* ZnCu3 in #166, (11-20) surface plane, 3.8 Å thick film: DFT (LDA) surface formation energy 1.9 J m-2
* NiAs-type CuSn, (10-10) surface plane, 7.1 Å thick film: DFT (LDA) surface formation energy 1.3 J m-2